First-principles data

When WGeAs (#12) is calculated with a learned potential, harmonic, on a structure that the potential relaxed and DFT didn't, the wavenumber of the lowest-lying q = 0 optical phonon computed with an ML potential (negative for an unstable mode) is 123 1/cm, the maximum phonon frequency at Γ from a machine-learned interatomic potential (no NAC) is 285 1/cm, the phonon ω_min over cell-doubling q (ML potential, < 0 if imaginary) is 65 1/cm, the imaginary soft-mode frequency from an ML potential (most negative value, 0 if none) is 0 1/cm, the maximum phonon frequency (machine-learning potential) is 288 1/cm and the MLIP-predicted mean phonon wavenumber is 184 1/cm.
We ran a learned potential, harmonic, on a structure that the potential relaxed and DFT didn't on ZrNb2C2 (#166) and found that its wavenumber of the lowest-lying q = 0 optical phonon computed with an ML potential (negative for an unstable mode) is 123 1/cm, its maximum phonon frequency at Γ from a machine-learned interatomic potential (no NAC) is 613 1/cm, its phonon ω_min over cell-doubling q (ML potential, < 0 if imaginary) is 59 1/cm, its imaginary soft-mode frequency from an ML potential (most negative value, 0 if none) is 0 1/cm, its maximum phonon frequency (machine-learning potential) is 651 1/cm and its MLIP-predicted mean phonon wavenumber is 362 1/cm.
We ran a learned potential, harmonic, on a structure that the potential relaxed and DFT didn't on HfZrN (#156) and found that its wavenumber of the lowest-lying q = 0 optical phonon computed with an ML potential (negative for an unstable mode) is 135 1/cm, its maximum phonon frequency at Γ from a machine-learned interatomic potential (no NAC) is 512 1/cm, its phonon ω_min over cell-doubling q (ML potential, < 0 if imaginary) is 48 1/cm, its imaginary soft-mode frequency from an ML potential (most negative value, 0 if none) is 0 1/cm, its maximum phonon frequency (machine-learning potential) is 524 1/cm and its MLIP-predicted mean phonon wavenumber is 265 1/cm.
When ErCd4 (#74) is calculated with a learned potential, harmonic, on a structure that the potential relaxed and DFT didn't, the wavenumber of the lowest-lying q = 0 optical phonon computed with an ML potential (negative for an unstable mode) is 40 1/cm, the maximum phonon frequency at Γ from a machine-learned interatomic potential (no NAC) is 160 1/cm, the phonon ω_min over cell-doubling q (ML potential, < 0 if imaginary) is -19 1/cm, the imaginary soft-mode frequency from an ML potential (most negative value, 0 if none) is -19 1/cm and the maximum phonon frequency (machine-learning potential) is 161 1/cm.
We ran a learned potential, harmonic, on a structure that the potential relaxed and DFT didn't on Ba2Lu2O5 (#46) and found that its wavenumber of the lowest-lying q = 0 optical phonon computed with an ML potential (negative for an unstable mode) is 74 1/cm, its maximum phonon frequency at Γ from a machine-learned interatomic potential (no NAC) is 675 1/cm, its phonon ω_min over cell-doubling q (ML potential, < 0 if imaginary) is 41 1/cm, its imaginary soft-mode frequency from an ML potential (most negative value, 0 if none) is 0 1/cm, its maximum phonon frequency (machine-learning potential) is 677 1/cm and its MLIP-predicted mean phonon wavenumber is 256 1/cm.
When ScTi2N3 (#164) is calculated with a learned potential, harmonic, on a structure that the potential relaxed and DFT didn't, the wavenumber of the lowest-lying q = 0 optical phonon computed with an ML potential (negative for an unstable mode) is 210 1/cm, the maximum phonon frequency at Γ from a machine-learned interatomic potential (no NAC) is 621 1/cm, the phonon ω_min over cell-doubling q (ML potential, < 0 if imaginary) is 131 1/cm, the imaginary soft-mode frequency from an ML potential (most negative value, 0 if none) is 0 1/cm, the maximum phonon frequency (machine-learning potential) is 656 1/cm and the MLIP-predicted mean phonon wavenumber is 414 1/cm.
When Mg2Ga2Te5 (P-3m1) is calculated with a learned potential, harmonic, on a structure that the potential relaxed and DFT didn't, the wavenumber of the lowest-lying q = 0 optical phonon computed with an ML potential (negative for an unstable mode) is 28 1/cm, the maximum phonon frequency at Γ from a machine-learned interatomic potential (no NAC) is 280 1/cm, the phonon ω_min over cell-doubling q (ML potential, < 0 if imaginary) is 13 1/cm, the imaginary soft-mode frequency from an ML potential (most negative value, 0 if none) is 0 1/cm, the maximum phonon frequency (machine-learning potential) is 280 1/cm and the MLIP-predicted mean phonon wavenumber is 135 1/cm.
We ran a learned potential, harmonic, on a structure that the potential relaxed and DFT didn't on (CH7N4)2(C3H2N8) (#4) and found that its wavenumber of the lowest-lying q = 0 optical phonon computed with an ML potential (negative for an unstable mode) is 23 1/cm, its maximum phonon frequency at Γ from a machine-learned interatomic potential (no NAC) is 3609 1/cm, its phonon ω_min over cell-doubling q (ML potential, < 0 if imaginary) is 13 1/cm, its imaginary soft-mode frequency from an ML potential (most negative value, 0 if none) is 0 1/cm, its maximum phonon frequency (machine-learning potential) is 3612 1/cm and its MLIP-predicted mean phonon wavenumber is 1182 1/cm.
We ran a learned potential, harmonic, on a structure that the potential relaxed and DFT didn't on CrTiSbO6 (#113) and found that its wavenumber of the lowest-lying q = 0 optical phonon computed with an ML potential (negative for an unstable mode) is 114 1/cm, its maximum phonon frequency at Γ from a machine-learned interatomic potential (no NAC) is 830 1/cm, its phonon ω_min over cell-doubling q (ML potential, < 0 if imaginary) is 72 1/cm, its imaginary soft-mode frequency from an ML potential (most negative value, 0 if none) is 0 1/cm, its maximum phonon frequency (machine-learning potential) is 857 1/cm and its MLIP-predicted mean phonon wavenumber is 421 1/cm.
We ran a learned potential, harmonic, on a structure that the potential relaxed and DFT didn't on Zn3MnS4 (#121) and found that its wavenumber of the lowest-lying q = 0 optical phonon computed with an ML potential (negative for an unstable mode) is 89 1/cm, its maximum phonon frequency at Γ from a machine-learned interatomic potential (no NAC) is 339 1/cm, its phonon ω_min over cell-doubling q (ML potential, < 0 if imaginary) is 66 1/cm, its imaginary soft-mode frequency from an ML potential (most negative value, 0 if none) is 0 1/cm, its maximum phonon frequency (machine-learning potential) is 359 1/cm and its MLIP-predicted mean phonon wavenumber is 214 1/cm.
When HfTi3N4 (#65) is calculated with a learned potential, harmonic, on a structure that the potential relaxed and DFT didn't, the wavenumber of the lowest-lying q = 0 optical phonon computed with an ML potential (negative for an unstable mode) is 157 1/cm, the maximum phonon frequency at Γ from a machine-learned interatomic potential (no NAC) is 632 1/cm, the phonon ω_min over cell-doubling q (ML potential, < 0 if imaginary) is 117 1/cm, the imaginary soft-mode frequency from an ML potential (most negative value, 0 if none) is 0 1/cm, the maximum phonon frequency (machine-learning potential) is 634 1/cm and the MLIP-predicted mean phonon wavenumber is 382 1/cm.
We ran a learned potential, harmonic, on a structure that the potential relaxed and DFT didn't on Sc2C (#166) and found that its wavenumber of the lowest-lying q = 0 optical phonon computed with an ML potential (negative for an unstable mode) is 217 1/cm, its maximum phonon frequency at Γ from a machine-learned interatomic potential (no NAC) is 491 1/cm, its phonon ω_min over cell-doubling q (ML potential, < 0 if imaginary) is 68 1/cm, its imaginary soft-mode frequency from an ML potential (most negative value, 0 if none) is 0 1/cm, its maximum phonon frequency (machine-learning potential) is 610 1/cm and its MLIP-predicted mean phonon wavenumber is 313 1/cm.
When Al4CO4 (#36) is calculated with a learned potential, harmonic, on a structure that the potential relaxed and DFT didn't, the wavenumber of the lowest-lying q = 0 optical phonon computed with an ML potential (negative for an unstable mode) is 160 1/cm, the maximum phonon frequency at Γ from a machine-learned interatomic potential (no NAC) is 931 1/cm, the phonon ω_min over cell-doubling q (ML potential, < 0 if imaginary) is 97 1/cm, the imaginary soft-mode frequency from an ML potential (most negative value, 0 if none) is 0 1/cm, the maximum phonon frequency (machine-learning potential) is 962 1/cm and the MLIP-predicted mean phonon wavenumber is 506 1/cm.
We ran a learned potential, harmonic, on a structure that the potential relaxed and DFT didn't on La3InTe6 (P21212) and found that its wavenumber of the lowest-lying q = 0 optical phonon computed with an ML potential (negative for an unstable mode) is 29 1/cm, its maximum phonon frequency at Γ from a machine-learned interatomic potential (no NAC) is 207 1/cm, its phonon ω_min over cell-doubling q (ML potential, < 0 if imaginary) is 16 1/cm, its imaginary soft-mode frequency from an ML potential (most negative value, 0 if none) is 0 1/cm, its maximum phonon frequency (machine-learning potential) is 207 1/cm and its MLIP-predicted mean phonon wavenumber is 103 1/cm.
We ran a learned potential, harmonic, on a structure that the potential relaxed and DFT didn't on LaAgZnAs2 (#156) and found that its wavenumber of the lowest-lying q = 0 optical phonon computed with an ML potential (negative for an unstable mode) is 62 1/cm, its maximum phonon frequency at Γ from a machine-learned interatomic potential (no NAC) is 195 1/cm, its phonon ω_min over cell-doubling q (ML potential, < 0 if imaginary) is 10 1/cm, its imaginary soft-mode frequency from an ML potential (most negative value, 0 if none) is 0 1/cm, its maximum phonon frequency (machine-learning potential) is 219 1/cm and its MLIP-predicted mean phonon wavenumber is 129 1/cm.
We ran a learned potential, harmonic, on a structure that the potential relaxed and DFT didn't on Ho2O2(CN2) (#164) and found that its wavenumber of the lowest-lying q = 0 optical phonon computed with an ML potential (negative for an unstable mode) is 94 1/cm, its maximum phonon frequency at Γ from a machine-learned interatomic potential (no NAC) is 2110 1/cm, its phonon ω_min over cell-doubling q (ML potential, < 0 if imaginary) is 14 1/cm, its imaginary soft-mode frequency from an ML potential (most negative value, 0 if none) is 0 1/cm, its maximum phonon frequency (machine-learning potential) is 2187 1/cm and its MLIP-predicted mean phonon wavenumber is 450 1/cm.
We ran a learned potential, harmonic, on a structure that the potential relaxed and DFT didn't on Li3Sr3Cd (#44) and found that its wavenumber of the lowest-lying q = 0 optical phonon computed with an ML potential (negative for an unstable mode) is 48 1/cm, its maximum phonon frequency at Γ from a machine-learned interatomic potential (no NAC) is 305 1/cm, its phonon ω_min over cell-doubling q (ML potential, < 0 if imaginary) is -31 1/cm, its imaginary soft-mode frequency from an ML potential (most negative value, 0 if none) is -31 1/cm and its maximum phonon frequency (machine-learning potential) is 313 1/cm.
When MgGa2Se2S2 (R-3m) is calculated with a learned potential, harmonic, on a structure that the potential relaxed and DFT didn't, the wavenumber of the lowest-lying q = 0 optical phonon computed with an ML potential (negative for an unstable mode) is 38 1/cm, the maximum phonon frequency at Γ from a machine-learned interatomic potential (no NAC) is 469 1/cm, the phonon ω_min over cell-doubling q (ML potential, < 0 if imaginary) is 17 1/cm, the imaginary soft-mode frequency from an ML potential (most negative value, 0 if none) is 0 1/cm, the maximum phonon frequency (machine-learning potential) is 475 1/cm and the MLIP-predicted mean phonon wavenumber is 205 1/cm.
When Hf3Ir (#121) is calculated with a learned potential, harmonic, on a structure that the potential relaxed and DFT didn't, the wavenumber of the lowest-lying q = 0 optical phonon computed with an ML potential (negative for an unstable mode) is 47 1/cm, the maximum phonon frequency at Γ from a machine-learned interatomic potential (no NAC) is 153 1/cm, the phonon ω_min over cell-doubling q (ML potential, < 0 if imaginary) is 12 1/cm, the imaginary soft-mode frequency from an ML potential (most negative value, 0 if none) is 0 1/cm, the maximum phonon frequency (machine-learning potential) is 159 1/cm and the MLIP-predicted mean phonon wavenumber is 105 1/cm.
When SrBON (#167) is calculated with a learned potential, harmonic, on a structure that the potential relaxed and DFT didn't, the wavenumber of the lowest-lying q = 0 optical phonon computed with an ML potential (negative for an unstable mode) is 31 1/cm, the maximum phonon frequency at Γ from a machine-learned interatomic potential (no NAC) is 1320 1/cm, the phonon ω_min over cell-doubling q (ML potential, < 0 if imaginary) is 47 1/cm, the imaginary soft-mode frequency from an ML potential (most negative value, 0 if none) is 0 1/cm, the maximum phonon frequency (machine-learning potential) is 1412 1/cm and the MLIP-predicted mean phonon wavenumber is 521 1/cm.
We ran a learned potential, harmonic, on a structure that the potential relaxed and DFT didn't on Ag2AsSe3 (#44) and found that its wavenumber of the lowest-lying q = 0 optical phonon computed with an ML potential (negative for an unstable mode) is 32 1/cm, its maximum phonon frequency at Γ from a machine-learned interatomic potential (no NAC) is 278 1/cm, its phonon ω_min over cell-doubling q (ML potential, < 0 if imaginary) is -41 1/cm, its imaginary soft-mode frequency from an ML potential (most negative value, 0 if none) is -41 1/cm and its maximum phonon frequency (machine-learning potential) is 290 1/cm.
We ran a learned potential, harmonic, on a structure that the potential relaxed and DFT didn't on LaBiO3 (#161) and found that its wavenumber of the lowest-lying q = 0 optical phonon computed with an ML potential (negative for an unstable mode) is 88 1/cm, its maximum phonon frequency at Γ from a machine-learned interatomic potential (no NAC) is 568 1/cm, its phonon ω_min over cell-doubling q (ML potential, < 0 if imaginary) is 33 1/cm, its imaginary soft-mode frequency from an ML potential (most negative value, 0 if none) is 0 1/cm, its maximum phonon frequency (machine-learning potential) is 586 1/cm and its MLIP-predicted mean phonon wavenumber is 258 1/cm.
When Ba2TiOF6 (#9) is calculated with a learned potential, harmonic, on a structure that the potential relaxed and DFT didn't, the wavenumber of the lowest-lying q = 0 optical phonon computed with an ML potential (negative for an unstable mode) is 67 1/cm, the maximum phonon frequency at Γ from a machine-learned interatomic potential (no NAC) is 962 1/cm, the phonon ω_min over cell-doubling q (ML potential, < 0 if imaginary) is 43 1/cm, the imaginary soft-mode frequency from an ML potential (most negative value, 0 if none) is 0 1/cm, the maximum phonon frequency (machine-learning potential) is 968 1/cm and the MLIP-predicted mean phonon wavenumber is 262 1/cm.
We ran a learned potential, harmonic, on a structure that the potential relaxed and DFT didn't on Ti3WMo2B4 (#38) (element: B) and found that its wavenumber of the lowest-lying q = 0 optical phonon computed with an ML potential (negative for an unstable mode) is 179 1/cm, its maximum phonon frequency at Γ from a machine-learned interatomic potential (no NAC) is 684 1/cm, its phonon ω_min over cell-doubling q (ML potential, < 0 if imaginary) is 107 1/cm, its imaginary soft-mode frequency from an ML potential (most negative value, 0 if none) is 0 1/cm, its maximum phonon frequency (machine-learning potential) is 684 1/cm and its MLIP-predicted mean phonon wavenumber is 372 1/cm.
When BaMg3Hg2 (#12) is calculated with a learned potential, harmonic, on a structure that the potential relaxed and DFT didn't, the wavenumber of the lowest-lying q = 0 optical phonon computed with an ML potential (negative for an unstable mode) is 35 1/cm, the maximum phonon frequency at Γ from a machine-learned interatomic potential (no NAC) is 262 1/cm, the phonon ω_min over cell-doubling q (ML potential, < 0 if imaginary) is 19 1/cm, the imaginary soft-mode frequency from an ML potential (most negative value, 0 if none) is 0 1/cm, the maximum phonon frequency (machine-learning potential) is 269 1/cm and the MLIP-predicted mean phonon wavenumber is 120 1/cm.
We ran a learned potential, harmonic, on a structure that the potential relaxed and DFT didn't on Be2C (Fm-3m) and found that its wavenumber of the lowest-lying q = 0 optical phonon computed with an ML potential (negative for an unstable mode) is 660 1/cm, its maximum phonon frequency at Γ from a machine-learned interatomic potential (no NAC) is 714 1/cm, its phonon ω_min over cell-doubling q (ML potential, < 0 if imaginary) is 408 1/cm, its imaginary soft-mode frequency from an ML potential (most negative value, 0 if none) is 0 1/cm, its maximum phonon frequency (machine-learning potential) is 985 1/cm and its MLIP-predicted mean phonon wavenumber is 631 1/cm.
We ran a learned potential, harmonic, on a structure that the potential relaxed and DFT didn't on α-CdSO4 and found that its wavenumber of the lowest-lying q = 0 optical phonon computed with an ML potential (negative for an unstable mode) is 67 1/cm, its maximum phonon frequency at Γ from a machine-learned interatomic potential (no NAC) is 1166 1/cm, its phonon ω_min over cell-doubling q (ML potential, < 0 if imaginary) is 39 1/cm, its imaginary soft-mode frequency from an ML potential (most negative value, 0 if none) is 0 1/cm, its maximum phonon frequency (machine-learning potential) is 1269 1/cm and its MLIP-predicted mean phonon wavenumber is 484 1/cm.
When HT-TiPtGe (Pnma) (element: Pt) is calculated with a learned potential, harmonic, on a structure that the potential relaxed and DFT didn't, the wavenumber of the lowest-lying q = 0 optical phonon computed with an ML potential (negative for an unstable mode) is 64 1/cm, the maximum phonon frequency at Γ from a machine-learned interatomic potential (no NAC) is 308 1/cm, the phonon ω_min over cell-doubling q (ML potential, < 0 if imaginary) is 50 1/cm, the imaginary soft-mode frequency from an ML potential (most negative value, 0 if none) is 0 1/cm, the maximum phonon frequency (machine-learning potential) is 308 1/cm and the MLIP-predicted mean phonon wavenumber is 182 1/cm.
We ran a learned potential, harmonic, on a structure that the potential relaxed and DFT didn't on Sc3S4 (#139) and found that its wavenumber of the lowest-lying q = 0 optical phonon computed with an ML potential (negative for an unstable mode) is 141 1/cm, its maximum phonon frequency at Γ from a machine-learned interatomic potential (no NAC) is 339 1/cm, its phonon ω_min over cell-doubling q (ML potential, < 0 if imaginary) is 101 1/cm, its imaginary soft-mode frequency from an ML potential (most negative value, 0 if none) is 0 1/cm, its maximum phonon frequency (machine-learning potential) is 356 1/cm and its MLIP-predicted mean phonon wavenumber is 236 1/cm.
We ran a learned potential, harmonic, on a structure that the potential relaxed and DFT didn't on Ba2As2O7 (#2) and found that its wavenumber of the lowest-lying q = 0 optical phonon computed with an ML potential (negative for an unstable mode) is 32 1/cm, its maximum phonon frequency at Γ from a machine-learned interatomic potential (no NAC) is 927 1/cm, its phonon ω_min over cell-doubling q (ML potential, < 0 if imaginary) is 22 1/cm, its imaginary soft-mode frequency from an ML potential (most negative value, 0 if none) is 0 1/cm, its maximum phonon frequency (machine-learning potential) is 952 1/cm and its MLIP-predicted mean phonon wavenumber is 363 1/cm.
We ran a learned potential, harmonic, on a structure that the potential relaxed and DFT didn't on LiVO3 (#161) and found that its wavenumber of the lowest-lying q = 0 optical phonon computed with an ML potential (negative for an unstable mode) is 173 1/cm, its maximum phonon frequency at Γ from a machine-learned interatomic potential (no NAC) is 909 1/cm, its phonon ω_min over cell-doubling q (ML potential, < 0 if imaginary) is 125 1/cm, its imaginary soft-mode frequency from an ML potential (most negative value, 0 if none) is 0 1/cm, its maximum phonon frequency (machine-learning potential) is 940 1/cm and its MLIP-predicted mean phonon wavenumber is 415 1/cm.
When BaRh2Zn3 (#191) is calculated with a learned potential, harmonic, on a structure that the potential relaxed and DFT didn't, the wavenumber of the lowest-lying q = 0 optical phonon computed with an ML potential (negative for an unstable mode) is 69 1/cm, the maximum phonon frequency at Γ from a machine-learned interatomic potential (no NAC) is 234 1/cm, the phonon ω_min over cell-doubling q (ML potential, < 0 if imaginary) is 31 1/cm, the imaginary soft-mode frequency from an ML potential (most negative value, 0 if none) is 0 1/cm, the maximum phonon frequency (machine-learning potential) is 239 1/cm and the MLIP-predicted mean phonon wavenumber is 131 1/cm.